DFT results

A surface Hf atom (bonded to 5 O, and to F of the adsorbate; 4.0 Å below the adsorbate-free surface's top heavy atom) beside reacted XeF2 (split into Xe (with no bond to the surface) and 2 × F (on Hf)) on a-HfO2 with F coverage of 6.7 nm⁻² (surface concentration Γ = 0.84 nm⁻²) was studied in HSE06 ΔSCF on r2SCAN+rVV10 geometries (remark: its lab check passed, but had no case like this; one small patch, and a learned potential made the glass; the surface is metastable, as it has a lower form; other products may be lower; less sure for a transition metal in a compound), where its Hf 4f7/2 relative binding energy (substrate line set to zero) equals 0.43 eV.